DFT results

crystal	symmetry	case	functional	remark	result
L21 LuAu2In	-	+3% biaxial strain in the (001) plane	GGA-PBE	-	DOS within ~0.2 eV of EF 0.403 states/eV per atom; mean carrier speed at the Fermi energy 8.583 10⁵ m/s; E_strain 6.368 meV atom⁻¹; average of the two in-plane principal stresses (tension taken as positive) 1.921 GPa
GaSb3Se3Te3	Cm	-	PBE+D3(BJ)	doubtful	DOS within ~0.2 eV of EF 0.108 states/eV per atom
Ni6BSi2	P-62m, No. 189	-	r²SCAN	-	DOS within ~0.2 eV of EF 0.408 states/eV per atom
HfZr3N4	Cmmm, No. 65	-	GGA-PBEsol	-	DOS within ~0.2 eV of EF 0.333 states/eV per atom
bcc Zr	-	-	LDA (VWN)	-	DOS within ~0.2 eV of EF 1.837 states/eV per atom; mean carrier speed at the Fermi energy 4.028 10⁵ m/s
TiMoN	I41md, No. 109	-	DFT-LDA	-	DOS within ~0.2 eV of EF 0.871 states/eV per atom
Hf2TiC3	P-3m1, No. 164	+1.5% biaxial strain in the (0001) plane, other dimensions held	GGA-PBE	-	DOS within ~0.2 eV of EF 0.150 states/eV per atom; E_strain 9.124 meV atom⁻¹; average of the two in-plane principal stresses (tension taken as positive) 8.337 GPa
Pt3TeSe5	P3m1, No. 156	+0.8% biaxial strain in the (0001) plane	DFT-LDA	doubtful	DOS within ~0.2 eV of EF 0.356 states/eV per atom
In2SbCl	R-3m, No. 166	at 2 GPa	r2SCAN+rVV10	-	DOS within ~0.2 eV of EF 0.478 states/eV per atom
IrPdGe	P4/nmm, No. 129	-	WC	-	DOS within ~0.2 eV of EF 0.662 states/eV per atom
RuPd	Pm-3m, No. 221	-	r²SCAN	-	DOS within ~0.2 eV of EF 1.024 states/eV per atom; mean carrier speed at the Fermi energy 5.133 10⁵ m/s; energy relative to the P4/mmm phase 254.5 meV atom⁻¹
Ba2IrO4	I4/mmm, No. 139	-	DFT-LDA	-	DOS within ~0.2 eV of EF 0.477 states/eV per atom
AgCu	P3m1, No. 156	-	r²SCAN	-	DOS within ~0.2 eV of EF 0.270 states/eV per atom; mean carrier speed at the Fermi energy 11.92 10⁵ m/s
TaRu3	Pm-3m	-	r²SCAN	-	DOS within ~0.2 eV of EF 1.057 states/eV per atom; mean carrier speed at the Fermi energy 5.066 10⁵ m/s
Mo3Fe3AlGe	Pm, No. 6	+2.4% biaxial strain in the (010) plane	SCAN	-	DOS within ~0.2 eV of EF 0.515 states/eV per atom; spin polarization near EF -6.25 %; max. atomic spin moment ms 2.620 μ_B
Pb4CI4	I4/mmm, No. 139	-	GGA-PBEsol	-	DOS within ~0.2 eV of EF 0.286 states/eV per atom
Fe3Co2	I4/mmm, No. 139	+1.5% biaxial strain in the (001) plane	GGA-PBE	-	DOS within ~0.2 eV of EF 0.604 states/eV per atom; spin polarization near EF -53.71 %; max. atomic spin moment ms 2.799 μ_B
Ca2TiReO6	Fm-3m, No. 225	-	GGA-PBE	-	DOS within ~0.2 eV of EF 0.411 states/eV per atom
LiIn	R-3m	-	r²SCAN	-	DOS within ~0.2 eV of EF 0.448 states/eV per atom; energy relative to the Fd-3m phase 145.5 meV atom⁻¹
W3Mo2N5	Cm	-0.5% biaxial strain in the (100) plane	WC	-	DOS within ~0.2 eV of EF 0.513 states/eV per atom
TiWGa6	C2/m, No. 12	-	r²SCAN	-	DOS within ~0.2 eV of EF 0.206 states/eV per atom
MnCoPd2	Pmmm, No. 47	-	GGA-PBE	-	DOS within ~0.2 eV of EF 0.818 states/eV per atom; mean carrier speed at the Fermi energy 3.107 10⁵ m/s; spin polarization near EF -61.82 %; max. atomic spin moment ms 3.619 μ_B
HfZrCrN3	Imm2	at 8 GPa	GGA-PBE	doubtful	DOS within ~0.2 eV of EF 0.413 states/eV per atom
HfNbN2	P-3m1, No. 164	-	LAK	doubtful	DOS within ~0.2 eV of EF 0.191 states/eV per atom
RuRhAl	Pmmm	-	WC	-	DOS within ~0.2 eV of EF 1.273 states/eV per atom; mean carrier speed at the Fermi energy 3.004 10⁵ m/s; spin polarization near EF -2.73 %; max. atomic spin moment ms 0.346 μ_B
HfZr4CN4	R3m, No. 160	+3% biaxial strain in the (0001) plane	GGA-PBE	-	DOS within ~0.2 eV of EF 0.311 states/eV per atom; E_strain 30.32 meV atom⁻¹; average of the two in-plane principal stresses (tension taken as positive) 13.06 GPa
Zr2Nb3N5	R-3m	at 20 GPa	r²SCAN	-	DOS within ~0.2 eV of EF 0.377 states/eV per atom
Sn2NbTiO6	I4mm, No. 107	+3% biaxial strain in the (001) plane, other dimensions held	GGA-PBEsol	-	DOS within ~0.2 eV of EF 0.253 states/eV per atom; E_strain 20.19 meV atom⁻¹; average of the two in-plane principal stresses (tension taken as positive) 8.216 GPa
3R-NbS2	-	-	GFN1-xTB (tight binding)	doubtful: it relaxed to a cell whose proportions differ from the given one's by over 8%	DOS within ~0.2 eV of EF 1.401 states/eV per atom; mean carrier speed at the Fermi energy 1.159 10⁵ m/s
Rh3Co7	P3m1, No. 156	-	GGA-PBEsol	-	DOS within ~0.2 eV of EF 1.066 states/eV per atom; spin polarization near EF -21.44 %; max. atomic spin moment ms 1.745 μ_B
Ag4CuAl5	P-6m2, No. 187	-	GGA-PBE	-	DOS within ~0.2 eV of EF 0.259 states/eV per atom
SnSTe	-	sheet	r²SCAN	-	DOS within ~0.2 eV of EF 0.675 states/eV per atom